DFT results

Task: estimate the DFT-PBEsol result for an NbOI2-type monolayer of NbOCl2 (at -2% strain along the metal-oxygen chain axis with the other axis held, relaxed from a polar start) (remark: the same calculation in r2SCAN+rVV10 missed its lab check; it has no polar well).
Answer: polar metal displacement d$_{M}$ along the metal–oxygen chain 0.000 Å